Simulation summary

We ran DFT (PBEsol) on indium replacing silicon (4-fold site) in Ce₂Si₇ (Cmmm, #65) (1 in 28) and found that its substitutional energy is 1.12 eV.
When aluminum replacing platinum in MoPtNi₂ (Pnma, #62) (1 in 8) is calculated with r²SCAN+SOC (remark: doubtful: it includes the strain energy of another functional's geometry), the substitutional energy is 0.12 eV.
We ran HSE06 hybrid DFT on Ca substituting for Mg (site 2 of 2) in Mg2SnSiAs4 (I-4) (1 in 10) and found that its substitutional energy is -0.45 eV.
When Bi substituting for Sn (site 2 of 2) in HfNbSn2S8 (P3m1) (1 in 6) is calculated with r²SCAN+D3(BJ), the substitutional energy is 1.56 eV.
We ran MS0 on rhenium replacing tantalum in KTaO₃ (Pm3̄m, #221) (1 in 7) (remark: doubtful: it includes the strain energy of another functional's geometry) and found that its substitutional energy is 6.04 eV.
When scandium replacing cobalt in delafossite PdCoO₂ (1 in 7) is calculated with HSE06 hybrid DFT, the substitutional energy is -4.70 eV.
When strontium replacing lanthanum (next to 8 Ge and 4 Pt) in La₂PtGe₃ (Pmm2, #25) (1 in 8) is calculated with rVV10 (remark: doubtful: it includes the strain energy of another functional's geometry), the substitutional energy is 0.55 eV.
When cadmium replacing magnesium in Mg₂Y₃Al (P3̄m1, #164) (1 in 12) is calculated with HSE06 hybrid DFT, the substitutional energy is -0.54 eV.
When arsenic replacing phosphorus in Ni₂PO₅ (Fddd, #70) (1 in 4) is calculated with HSE06 hybrid DFT (remark: doubtful: the cells may be in different spin or electronic states, so their differences needn't come from the stated change), the substitutional energy is 3.85 eV.
We ran HSE06 hybrid DFT on rhodium replacing scandium in orthorhombic perovskite ScAlO₃ (1 in 8) and found that its substitutional energy is 8.16 eV.
We ran r²SCAN+SOC on calcium replacing gold in A15 Nb₃Au (1 in 8) and found that its substitutional energy is 3.70 eV.
When niobium replacing vanadium in VNi₂Si₃ (P4̄m2, #115) (1 in 4) is calculated with HSE06 hybrid DFT, the substitutional energy is -0.03 eV.
When gallium replacing copper in Ti₂Pt₂NiCuAl₂ (P4̄m2, #115) (1 in 4) is calculated with optB88-vdW (remark: doubtful: it includes the strain energy of another functional's geometry), the substitutional energy is 0.38 eV.
When Al substituting for In in Ag4InBi (F-43m) (1 in 4) is calculated with HSE06 hybrid DFT (remark: doubtful: it includes the strain energy of another functional's geometry), the substitutional energy is 0.72 eV.
We ran HSE06 hybrid DFT on scandium replacing zirconium in WC-type ZrTe (1 in 18) and found that its substitutional energy is -0.38 eV.
We ran PET-OMat-S (machine-learned potential) on Pb substituting for In in Nb3In (Pm-3n) (1 in 8) and found that its substitutional energy is 0.37 eV.
When gallium replacing molybdenum in tetragonal SrMoO₄ (1 in 4) is calculated with SCAN+rVV10 (remark: doubtful: it includes the strain energy of another functional's geometry), the substitutional energy is 8.25 eV.
We ran DFT-LDA on molybdenum replacing manganese in ZrMnGe₂ (P4/nmm, #129) (1 in 8) (remark: doubtful: it includes the strain energy of another functional's geometry) and found that its substitutional energy is 1.25 eV.
When Ca substituting for Li in LiNbO2 (P63/mmc) (1 in 8) is calculated with DFT (PBEsol), the substitutional energy is 1.42 eV.
When zinc replacing palladium in Ca₄PdAg (P4/mcc, #124) (1 in 4) is calculated with AM05 (remark: doubtful: it includes the strain energy of another functional's geometry), the substitutional energy is 1.22 eV.
When selenium replacing phosphorus (site 1 of 2) in In₆P₂As₃Sb (C2, #5) (1 in 6) is calculated with HSE06 hybrid DFT (remark: doubtful: it includes the strain energy of another functional's geometry), the substitutional energy is -0.04 eV.
When cadmium replacing aluminum (site 2 of 3) in In₂Al₃P₅ (Cm, #8) (1 in 9) is calculated with r²SCAN+D4 (remark: doubtful: it includes the strain energy of another functional's geometry), the substitutional energy is 2.09 eV.
We ran BEEF-vdW on indium replacing iron (10-fold site) in Fe₂Te (P3̄m1, #164) (1 in 16) and found that its substitutional energy is 1.19 eV.
We ran SOGGA on bismuth replacing arsenic in Ge₂As₂Te₅ (P3̄m1, #164) (1 in 8) (remark: doubtful: it includes the strain energy of another functional's geometry) and found that its substitutional energy is -0.23 eV.